Within ωB97X-D3(BJ), the homogeneous gas reaction in which TiI4 and Zn(C2H5)2 swap ligands to yield Ti(C2H5)I3 and Zn(C2H5)I is found to have an internuclear separation of the reacting Ti–I bond in the first reactant of 2.49 angstrom, a Mayer bond order in reactant 1 of the Ti–I bond involved in the reaction of 1.33, a Hirshfeld charge q_Ti in reactant 1 of 0.17 e, a Zn–C interatomic distance for the bond undergoing reaction in the second reactant of 1.96 angstrom, a Mayer bond order of the second reactant's reacting zinc–carbon bond of 0.97 and a Hirshfeld atomic charge q(Zn) in the second reactant of 0.48 e.

Within r2SCAN meta-GGA, an O atom (bonded to 3 In and 1 Zn; 3.76 Å from the defect) at interstitial H (charge -1; as a hydroxyl; nearest metals Zn at 2.5 Å, Zn at 2.5 Å, Zn at 2.6 Å, In at 2.7 Å and In at 2.7 Å) in amorphous In-Ga-Zn oxide (In:Ga:Zn = 2:1:3) (remark: such values missed their lab check; a learned potential made the glass; metals trap two of the electrons, and in HSE06 such forms are almost never as stable as charge +1; includes a lasting rearrangement of the glass; the sign means little, as η is near 1) is found to have a ¹⁷O C_Q of -2.60 MHz and an asymmetry parameter of the nuclear quadrupole interaction of 0.90.

The reaction NH3(g) + H* → NH2* + H2(g) (exchange with a surface group; the two bonds swap partners) at a surface Si atom on H-terminated 4H-SiC(0001) (surface cell area 0.98 nm²) was studied in rev-vdW-DF2//r2SCAN+rVV10 (remark: not checked against measurements), where its adsorption energy before reaction (negative if bound) equals -0.10 eV, its energy of the separated products relative to the separated reactants equals -0.48 eV, its reaction energy from separated reactants to adsorbed products, before desorption equals -0.52 eV and its energy needed to release the adsorbed product into the gas phase equals 0.05 eV.

Ru(dmbd)(CO)3 adsorbed on Ru(10-11) (dmbd: 2,3-dimethylbutadiene) was studied in rev-vdW-DF2 (remark: this method missed its lab check on binding energies; some starts fell apart, so it may be short-lived), where its ΔG_ads (harmonic approximation, 200 °C, 10 Pa) equals -2.92 eV, its ΔG_ads (harmonic approximation, 300 °C, 10 Pa) equals -2.59 eV and its ΔG_ads (harmonic approximation, 400 °C, 10 Pa) equals -2.25 eV.

Within RPBE on r2SCAN+rVV10 geometries, Mo/1T-HfSe2 monolayer with one upper-face Se monovacancy (one Mo atom, no substrate) (remark: not checked against measurements) is found to have a top-to-bottom penetration barrier (Eb) from the as-landed adsorbed state of 1.50 eV and a through-layer migration barrier for an atom landing on the lower face, relative to its landing site of 1.70 eV.

Within optB88-vdW//rev-vdW-DF2, Si2H6 on the Si-terminated C49-TiSi2(021) surface (a < c < b) (remark: the same calculation in rev-vdW-DF2 missed its lab check) is found to have a binding energy to the surface (negative if bound) of -0.39 eV and a reaction energy of formation from gaseous SiH4 and gaseous H2 of -0.25 eV.

The reaction O(surface) + Cl2(g) → 2 Cl(surface) + 1/2 O2(g) on initially bare bixbyite In2O3(111), after replacing 1.7 O per nm² by 2 Cl each (1.78 nm² cell) was studied in r2SCAN+rVV10 (remark: not checked against measurements), where its integral reaction energy at this coverage, averaged from zero coverage equals -2.54 eV.

the gas-phase dissociative electron attachment e⁻ + AlMe3(OMe2) → AlMe2(OMe2) + CH3⁻ was studied in ωB97M-V//ωB97X-D3(BJ) (remark: not checked against measurements), where its thermochemical onset at 0 K equals 3.77 eV.

An O atom (bonded to 2 In and 2 Zn; 3.45 Å from the defect) at interstitial H (charge -1; as H on metal; nearest metals Zn at 1.7 Å, Zn at 1.8 Å, In at 2.1 Å, Zn at 3.1 Å and Zn at 3.7 Å) in amorphous InZnO_x (In/Zn = 1/2) was studied in r2SCAN meta-GGA (remark: not checked against measurements; a learned potential made the glass; usually not the lowest form at this charge; without the cell's charged background, about 0.2 eV higher per unit of positive charge; with the core hole its sign may differ), where its initial-state O 1s core-level binding energy shift relative to the O average in the defect-free film equals 0.60 eV and its O 1s binding energy shift without final-state effects, relative to the same atom in the absence of the defect equals -0.13 eV.

Within LAK on r2SCAN geometries, 3C-SiC (F-43m) with Al on 3.7% of the Si sites (1.8×10²¹ cm⁻³) (periodic array of neutral dopants, at the undoped r2SCAN lattice, no spin-orbit coupling) (remark: not checked against measurements) is found to have a cell volume times rms matrix element of the dopant potential between valence states separated by 0.83 Å⁻¹ and lying 0.26 eV from the band edge of 17 eV Å³.

The reaction AsH3(g) → AsH2* + H* (dissociative adsorption) at two atoms of one trimer (bare As and bare As) on bare (111)B face of GaAs reconstructed with 2×2 periodicity (surface cell area 1.66 nm²) was studied in transition-state theory on r2SCAN+rVV10 (remark: this method missed its lab check on barriers), where its log10 r (r in s⁻¹ per free site), from the gas phase at 1 Torr and 400 °C equals -10.5, its log10 r (r in s⁻¹ per free site), from the gas phase at 1 Torr and 550 °C equals -8.0, its log10 r (r in s⁻¹ per free site), from the gas phase at 1 Torr and 700 °C equals -6.2, its log10[k(400 °C)/s⁻¹], starting from the adsorbed state equals -2.8 and its log10[k(550 °C)/s⁻¹], starting from the adsorbed state equals 0.0.

Within RPBE//rev-vdW-DF2, surface decomposition of CH3CCHCCH2* to CH2CCHCCH2* + H* on the Al termination of θ-CuAl2(001) is found to have a transition-state energy relative to the adsorbed reactant of 1.17 eV.

half-Heusler PdMgSb (F-43m) (geometry optimized at the r²SCAN level) was studied in HSE06 + Boltzmann transport with a constant mean free path (remark: the same calculation in r2SCAN missed its lab check), where its initial slope dρ_H/dB of the ordinary Hall resistivity at 295 K (negative if electron-like) equals 2.35 ×10⁻¹⁰ m³/C.

Within ωB97M-V//ωB97X-D3(BJ), electron ionization of gaseous RuCl2(OH) with neutral loss of RuCl2 to leave OH⁺ and 2 free electrons (remark: not checked against measurements; a ground state's spin is unsure) is found to have a thermochemical onset at 0 K of 15.38 eV.

Within scalar-relativistic CCSD(T), an isolated pair of neutral S and Tc atoms (lowest electronic state found, head-on collision, by centre-of-mass energy) (remark: not checked against measurements) is found to have a r_min at 1000 eV of 0.541 angstrom and a r_min at 3000 eV of 0.3698 angstrom.

Ru substituting for Al at the Σ3 (111)[1-10] symmetric tilt grain boundary in CsCl-type RuAl (one antisite atom per 0.62 nm²) was studied in RPBE (remark: not checked against measurements; the fracture surfaces are metastable), where its Rice-Wang strengthening energy per antisite atom (positive = strengthening, negative = embrittling), antisite atom remaining in its as-cleaved surface site equals 0.07 eV.

Within ωB97M-V/C-PCM//B3LYP-D4, the aqueous cleavage of the Sn-O bond of Sn(OH)2F-OSn(OH)3 (a cluster model of SnO2) by F⁻ (3 further explicit waters, etchant at 1 mol/L, a path on which the metal first binds the new group) (remark: this method missed its lab check; the metal has fewer neighbors than in many solids, so may react far more easily than its film; the metal may hold too few waters; ωB97M-V's barriers on metals are below measured ones; forms with a further bridge, which can be much lower, were left out) is found to have a ΔG‡ at 25 °C (maximum rise in G from the reactants or any prior minimum) of 52.0 kJ mol⁻¹ and a log10 k (Eyring, per bond, k in s⁻¹, 25 °C, 1 M etchant) of 3.7.

the gas-phase dissociative ionization e⁻ + SbOBr → SbO⁺ + Br + 2 e⁻ was studied in PBE0-D3(BJ)//ωB97X-D3(BJ) (remark: not checked against measurements), where its thermochemical onset at 0 K equals 11.11 eV.

A Ga atom (bonded to 4 O; 2.42 Å from the defect) at an O vacancy holding two H (charge 0; as two H on metals; the missing O was bonded to 2 In and 1 Ga; nearest metals In at 1.8 Å, Ga at 1.8 Å, In at 2.3 Å, Ga at 3.1 Å and Ga at 3.2 Å) in amorphous In-Ga-Zn oxide (In:Ga:Zn = 1:3:2) was studied in r2SCAN meta-GGA (remark: such values missed their lab check; a learned potential made the glass), where its C_Q(⁷¹Ga) equals 25.9 MHz and its asymmetry parameter of the nuclear quadrupole interaction equals 0.33.

The reaction Mg* + NbCl5(g) → [1 Nb in Mg's place, with 3 Cl adsorbed]* + MgCl2(g) at a top Mg atom (originally bonded to 5 O) on bare MgO(100) surface (surface unit cell of 1.41 nm²) was studied in HSE06-D3(BJ)//r2SCAN+rVV10 (remark: not checked against measurements), where its ΔE_rxn of the conversion equals -1.83 eV.

Pt(111) + 7.5 Br/nm² (adsorbed on the bare surface) (surface unit cell of 0.80 nm²) was studied in rev-vdW-DF2//r2SCAN+rVV10 (remark: a rebuilt layer, which a real surface needn't reach; r2SCAN+rVV10 missed its lab check on level shifts; r2SCAN+rVV10's magnetism here may be an artefact), where its electronic work function equals 5.52 eV and its ΔWF vs. unmodified surface equals -0.41 eV.

Within PBEsol + Boltzmann transport with a constant mean free path, Pt2La3 (R-3) (geometry optimized at the r²SCAN level) (remark: the same calculation in r2SCAN missed its lab check; the mean Hall coefficient's sign depends on the scattering that is assumed) is found to have a 295 K ordinary Hall coeff. (low field, B along a, − for electrons, + for holes) of -3.22 ×10⁻¹⁰ m³/C, a normal Hall coefficient at 295 K in a weak magnetic field parallel to c (negative for n-type conduction) of 1.75 ×10⁻¹⁰ m³/C and a direction-averaged initial slope dρ_H/dB of the ordinary Hall resistivity at 295 K (negative if electron-like) of -1.56 ×10⁻¹⁰ m³/C.

Within optB88-vdW//rev-vdW-DF2, the reaction Ni(dmap)2* → Ni(CH3N(CH2)CH2CH(CH3)O)(dmap)* + H* on Ni-terminated δ-Ni2Si(100) (axes b < a < c) (dmap: 1-dimethylamino-2-propoxide) (remark: the same calculation in rev-vdW-DF2 missed its lab check) is found to have a transition-state energy relative to the adsorbed reactant of 1.19 eV and an energy of the activated complex relative to the reactant in the gas phase of -1.62 eV.

the gas-phase electron-impact dissociative ionization e + Rh(CO)(PH3) → Rh(PH3)⁺ + CO + 2e was studied in r2SCAN-D4//ωB97X-D3(BJ) (remark: not checked against measurements), where its thermochemical onset at 0 K equals 8.91 eV.